Within r²SCAN+rVV10, TlGaO2 [I-42d, #122] is found to have a ΔE_f of -1.58 eV/atom.
NaHf2NS2 [P-3m1, #164] was studied in r²SCAN, where its K_0 equals 106 GPa.
KLiAgAsSe2S2 [C2, #5] was studied in r²SCAN+rVV10, where its ΔE_f equals -0.69 eV/atom.
Ca8Ni15AlO24(O2)8 [Pm] was studied in r²SCAN+U, where its K_0 equals 100 GPa.